DFT results

Compound; System; Theory; Remark; ΔEf^eff vs. stoichiometric bulk at 300 °C [eV]
single Mo adatom on the Si-terminated C11b MoSi2(101) surface; ideal cut, lowest-energy termination; DFT-PBEsol; "not checked against measurements; this ideal face wouldn't be stable in equilibrium; may not be converged with the cell's size"; 2.05
palladium vacancy defect at the (001)-oriented surface of MnP-type PdSi terminated by silicon atoms; ideal cut, lowest-energy termination; DFT-PBEsol; "not checked against measurements; its lowest form is Si vacancy plus Pd vacancy plus Si adatom; a lower form of the defect may exist; may depend on the cell's size; this ideal face wouldn't be stable in equilibrium"; -1.12